{"compound": "LiNa3O5Te", "space_group": "P-1", "method": "G0W0@r²SCAN", "calculated G₀W₀ quasiparticle band gap [eV]": 5.63}
{"compound": "Ir2O7Sr2", "space_group": "Fd-3m", "method": "r2SCAN meta-GGA", "mass density [g/cm^3]": 7.86, "E_hull (compound itself excluded from the hull) [meV/atom]": 71, "cohesion energy [eV per atom]": 5.12, "total density of states (TDOS) at E_F [per eV per atom]": 0.55}
{"compound": "GaLuO3", "space_group": "P63cm", "method": "DD-RSH-CAM with spin-orbit coupling", "calculated energy gap [eV]": 6.01}
{"compound": "bcc W", "system": "(110)-oriented surface, sites: 1", "method": "RPA, on RPBE's structures", "E_ads^RPA(H2O) [eV]": -0.60, "E_ads^RPA(NH3) [eV]": -1.04, "E_ads(H2O) − E_ads(NH3) (RPA) [eV]": 0.45}
{"compound": "wurtzite BrLi", "method": "r2SCAN meta-GGA", "mass density [g/cm^3]": 2.88, "E_hull (compound itself excluded from the hull) [meV/atom]": -922, "cohesion energy [eV per atom]": 3.20, "observed": "BrLi (Fm-3m): cohesive energy = 622.48 kJ/mol (298 K); BrLi (rock salt, Fm-3m): density = 3.47 g/cm³ (295 K, X-ray density)"}
{"compound": "Cu3O12Sn4Sr", "space_group": "Im-3", "method": "HSE06 hybrid DFT", "E_f [eV per atom]": -1.53}
{"compound": "Ge2NiPd", "space_group": "P21/m", "method": "r2SCAN meta-GGA", "mass density [g/cm^3]": 8.74, "E_hull (compound itself excluded from the hull) [meV/atom]": 16, "cohesion energy [eV per atom]": 4.45, "total density of states (TDOS) at E_F [per eV per atom]": 0.35}
{"compound": "ordered RbMg0.5Zn0.5F3", "space_group": "P4/mmm", "method": "derived from HSE06, and from the study of self-trapping (r²SCAN, with the carrier's self-interaction removed), with any spin-orbit correction", "calculated conduction band minimum relative to the small hole polaron level, with any spin-orbit correction to E_g [eV]": 4.79}